DFT results

Crystal, Case, Theory, Remark, Result
attack by HF2⁻(aq) on the SiON model cluster Si(NHSiH3)(OSiH3)(OH)-OSiH3 with rupture of the Si–O bond, "3 further explicit waters, etchant at 1 mol/L, associative path", r2SCAN-D4/SMD//B3LYP-D4, this method missed its lab check, maximum Gibbs energy rise from the reactants or any minimum to a later transition state at 25 °C 38.6 kJ mol⁻¹; log10 of the Eyring rate constant per bond (s⁻¹) at 25 °C and 1 M etchant 6.0
the aqueous cleavage of the Si-Si bond of Si(SiH3)(OH)F-SiH3 (a cluster model of silicon) by HF2⁻, "3 further explicit waters, etchant at 1 mol/L, an alternative to the lowest path found, associative path", ωB97M-V/SMD//B3LYP-D4, this method missed its lab check, maximum Gibbs energy rise from the reactants or any minimum to a later transition state at 25 °C 53.8 kJ mol⁻¹
the aqueous cleavage of the Si-O bond of Si(OH)3-OSi(OH)3 (a cluster model of SiO2) by HF2⁻, "6 further explicit waters, etchant at 1 mol/L, an alternative to the lowest path found, associative path", LC-ωPBE-D3(BJ)/SMD//B3LYP-D4, this method missed its lab check, maximum Gibbs energy rise from the reactants or any minimum to a later transition state at 25 °C 48.4 kJ mol⁻¹
aqueous Si-N scission with HF as the etching species (Si(CH3)(NH2)2-NHSiH3 cluster for SiCN), "3 further explicit waters, etchant at 1 mol/L, an alternative to the lowest path found, associative path", LC-ωPBE-D3(BJ)/SMD//B3LYP-D4, this method missed its lab check; ωB97M-V's Si-N barriers are far below those from measured etch rates, maximum Gibbs energy rise from the reactants or any minimum to a later transition state at 25 °C 62.2 kJ mol⁻¹
aqueous Si(OH)3-Cl + HF2⁻ reaction (Si-Cl bond broken), "3 further explicit waters, etchant at 1 mol/L, an alternative to the lowest path found, direct path with no adduct", DLPNO-CCSD(T)/CBS//B3LYP-D4 plus ωB97M-V/SMD solvation, this method missed its lab check, maximum Gibbs energy rise from the reactants or any minimum to a later transition state at 25 °C 37.7 kJ mol⁻¹
"acid hydrolysis reaction of Si(OH)3-OGa(OH)2(H2O) with H3O⁺ (aqueous Si–O cleavage, Ga silicate cluster model)", "3 further explicit waters, etchant at 1 mol/L, associative path", r2SCAN-D4/SMD//B3LYP-D4, "this method missed its lab check; the metal has fewer neighbors than in many solids, so may react far more easily than its film; the metal may hold too few waters; forms with a further bridge, which can be much lower, were left out", maximum Gibbs energy rise from the reactants or any minimum to a later transition state at 25 °C 64.2 kJ mol⁻¹; log10 of the Eyring rate constant per bond (s⁻¹) at 25 °C and 1 M etchant 1.5
HF2⁻-induced Ge–Ge cleavage of GeH(OH)2-GeH3 in water (cluster model for Ge), "3 further explicit waters, etchant at 1 mol/L, associative path", r2SCAN-D4/SMD//B3LYP-D4, this method missed its lab check; ωB97M-V's barriers for Ge and SiGe are far above those from measured etch rates, maximum Gibbs energy rise from the reactants or any minimum to a later transition state at 25 °C 111.3 kJ mol⁻¹; log10 of the Eyring rate constant per bond (s⁻¹) at 25 °C and 1 M etchant -6.7
Si–C bond cleavage by aqueous HF2⁻ in the low-k organosilicate cluster model Si(CH3)3-CH3, "3 further explicit waters, etchant at 1 mol/L, direct path with no adduct", ωB97M-V/SMD//B3LYP-D4, "this method missed its lab check; B3LYP-D4 and ωB97M-V disagree, so the saddle may be misplaced", "maximum Gibbs energy rise from the reactants or any minimum to a later transition state at 25 °C 171.3 kJ mol⁻¹; log10 of the Eyring rate constant per bond (s⁻¹) at 25 °C and 1 M etchant -17.2; log k2 (Eyring, per bond, k2 in M⁻¹ s⁻¹, 25 °C, infinite dilution) -17.2"
oxidation of the Ga–As bond in the GaAs cluster model Ga(OH)2(H2O)-AsH2 by Br2 in aqueous solution, "3 further explicit waters, etchant at 1 mol/L, multistep oxidation", r2SCAN-D4/SMD//B3LYP-D4, "this method missed its lab check; rough, as its top isn't a saddle; the metal has fewer neighbors than in many solids, so may react far more easily than its film; the metal may hold too few waters; ωB97M-V's barriers on metals are below measured ones", maximum Gibbs energy rise from the reactants or any minimum to a later transition state at 25 °C 12.1 kJ mol⁻¹; log10 of the Eyring rate constant per bond (s⁻¹) at 25 °C and 1 M etchant 10.7
reaction of the HF2⁻ anion with Ga(OH)2(H2O)–AsH2 (model compound for GaAs) that cleaves the Ga–As linkage in water, "3 further explicit waters, etchant at 1 mol/L, a path on which the metal first binds the new group", PBE0-D3(BJ)/SMD//B3LYP-D4, "this method missed its lab check; the metal has fewer neighbors than in many solids, so may react far more easily than its film; the metal may hold too few waters; ωB97M-V's barriers on metals are below measured ones", largest free energy barrier at 25 °C measured from the reactants or any preceding on- or off-pathway minimum 78.2 kJ mol⁻¹; log10 of the Eyring rate constant per bond (s⁻¹) at 25 °C and 1 M etchant -0.9
oxidation of the Ga–As bond in the GaAs cluster model Ga(OH)2(H2O)-AsH2 by H2O2 in aqueous solution, "4 further explicit waters, etchant at 1 mol/L, multistep oxidation", ωB97M-V/C-PCM//B3LYP-D4, "this method missed its lab check; probably too high, as this functional overestimates saddles with a long O-O bond; the metal has fewer neighbors than in many solids, so may react far more easily than its film; the metal may hold too few waters; ωB97M-V's barriers on metals are below measured ones", maximum Gibbs energy rise from the reactants or any minimum to a later transition state at 25 °C 121.6 kJ mol⁻¹; log10 of the Eyring rate constant per bond (s⁻¹) at 25 °C and 1 M etchant -8.5
aqueous Ti-O scission with HF as the etching species (Ti(OH)2F-OTi(OH)3 cluster for TiO2), "3 further explicit waters, etchant at 1 mol/L, a path on which the metal first binds the new group", PBE0-D3(BJ)/SMD//B3LYP-D4, "this method missed its lab check; the metal has fewer neighbors than in many solids, so may react far more easily than its film; the metal may hold too few waters; ωB97M-V's barriers on metals are below measured ones; forms with a further bridge, which can be much lower, were left out", maximum Gibbs energy rise from the reactants or any minimum to a later transition state at 25 °C 44.4 kJ mol⁻¹; log10 of the Eyring rate constant per bond (s⁻¹) at 25 °C and 1 M etchant 5.0
oxidative reaction of H2O2 with the Si–H bond of the silicon model cluster SiH(SiH3)2–H in aqueous medium, "3 further explicit waters, etchant at 1 mol/L, an alternative to the lowest path found, one-step oxidation", PBE0-D3(BJ)/SMD//B3LYP-D4, "this method missed its lab check; a closed shell was kept, though an open one is lower", maximum Gibbs energy rise from the reactants or any minimum to a later transition state at 25 °C 143.7 kJ mol⁻¹
breaking of the Y-O bond by aqueous F⁻ in yttrium silicate modeled as the cluster Y(OH)2(H2O)-OSi(OH)3, "3 further explicit waters, etchant at 1 mol/L, an alternative to the lowest path found, a path on which the metal first binds the new group", r2SCAN-D4/SMD//B3LYP-D4, "this method missed its lab check; the metal has fewer neighbors than in many solids, so may react far more easily than its film; the metal may hold too few waters; ωB97M-V's barriers on metals are below measured ones; forms with a further bridge, which can be much lower, were left out", maximum Gibbs energy rise from the reactants or any minimum to a later transition state at 25 °C 34.2 kJ mol⁻¹
"aqueous cleavage of the Si-C bond of Si(OH)3-C≡CH (a cluster model of a low-k film, as made or after a plasma) by F⁻", "3 further explicit waters, etchant at 1 mol/L, an alternative to the lowest path found, associative path", LC-ωPBE-D3(BJ)/SMD//B3LYP-D4, this method missed its lab check, maximum Gibbs energy rise from the reactants or any minimum to a later transition state at 25 °C 71.2 kJ mol⁻¹
aqueous cleavage of the Si-N bond of Si(OH)3-NH2 (a cluster model of silicon nitride) by water (helped by acetic acid), "3 further explicit waters, etchant at 1 mol/L, an alternative to the lowest path found, associative path", ωB97M-V/SMD//B3LYP-D4, this method missed its lab check; ωB97M-V's Si-N barriers are far below those from measured etch rates, maximum Gibbs energy rise from the reactants or any minimum to a later transition state at 25 °C 19.2 kJ mol⁻¹